Computed values

According to HSE06, LiNa$_{2}$Ni$_{3}$O$_{6}$ in P$\bar{1}$, No. 2 (under biaxial strain of -4.5% in the (010) plane, other dimensions fixed) has a net moment of 0.25 μB/atom.